Simulation summary

Crystal & Space group & System & Method & Remark & Result \\
\hline
Ba$_3$Au$_2$Zn$_2$P$_4$ & P$\bar{3}$m1, no. 164 & under an applied pressure of 6 GPa & r2SCAN & - & density of states within about 0.4 eV of the Fermi energy 0.150 states/eV per atom \\
Ta$_5$VCo$_{10}$ & Immm, no. 71 & - & r2SCAN & doubtful: it relaxed to a cell whose proportions differ from the given one's by over 8% & density of states within about 0.4 eV of the Fermi energy 0.562 states/eV per atom; near-E$_F$ spin polarization 38.28 %; max. atomic spin moment m$_s$ 1.628 Bohr magnetons \\
W3VMn8 & P3m1 & +2.4% biaxial strain in the (0001) plane & LDA & - & density of states within about 0.4 eV of the Fermi energy 1.400 states/eV per atom \\
Zr$_2$TiCo$_2$Si$_3$ & Cmc2$_1$, no. 36 & - & WC & - & density of states within about 0.4 eV of the Fermi energy 0.787 states/eV per atom \\
Sr$_2$CaLaNi$_8$ & R3m, no. 160 & - & PBEsol & - & density of states within about 0.4 eV of the Fermi energy 0.753 states/eV per atom \\
Co$_3$PtNi$_2$ & I4$_1$/amd, no. 141 & - & r2SCAN & - & density of states within about 0.4 eV of the Fermi energy 0.832 states/eV per atom; near-E$_F$ spin polarization -69.79 %; max. atomic spin moment m$_s$ 1.977 Bohr magnetons \\
ZrTiPd$_2$Si$_2$ & I$\bar{4}$, no. 82 & - & r2SCAN & - & density of states within about 0.4 eV of the Fermi energy 0.712 states/eV per atom; energy per atom referenced to the P$\bar{4}$m2-ordered phase with 100% unlike pairs 506.4 meV per atom \\
Ag$_3$VSe$_4$ & Imm2, no. 44 & - & vdW-DF-cx & - & density of states within about 0.4 eV of the Fermi energy 0.317 states/eV per atom; near-E$_F$ spin polarization -6.47 %; max. atomic spin moment m$_s$ 0.651 Bohr magnetons \\
Sc6CrIr5 & Immm & at 3 GPa & PBEsol & - & density of states within about 0.4 eV of the Fermi energy 0.514 states/eV per atom; near-E$_F$ spin polarization -35.12 %; max. atomic spin moment m$_s$ 2.823 Bohr magnetons \\
HfCuGa & Pnma & on the lattice of HfCuSi & PBEsol & - & density of states within about 0.4 eV of the Fermi energy 0.558 states/eV per atom \\
Ga2SbAs & Cm & - & PBEsol & - & density of states within about 0.4 eV of the Fermi energy 0.059 states/eV per atom \\
AgCu$_3$Al$_8$ & C222, no. 21 & - & r2SCAN & doubtful & density of states within about 0.4 eV of the Fermi energy 0.299 states/eV per atom \\